* Bi2HfNb in P4/nmm: r2SCAN+D4 formation energy -0.2 eV per atom
* AgAlSe4Zn2 in P-42m: DFT-r2SCAN density 5.10 g/cm³, cohesive energy 3.20 eV/atom
* NbRu2Ti in Cmmm: DFT-r2SCAN formation energy -0.5 eV per atom
* AgAlBe2MgTe5 in C2: DD-RSH-CAM with spin-orbit coupling calculated excess of the least direct gap over the band gap by DD-RSH-CAM 0.07 eV